First-principles data

According to HSE06, a Mn atom occupying an Al lattice site (Mn<sub>Al</sub>) in corundum (Al<sub>2</sub>O<sub>3</sub>) (charge -1, spin 5/2, about C3 symmetry, nucleus: O with 3 Al at 1.81 to 1.93 Å and 1 Mn at 2.21 Å, 2.21 Å from the atom with the most spin, mean of 3 alike) has a local p-channel spin population (PAW-sphere projection) of 0.028 electrons.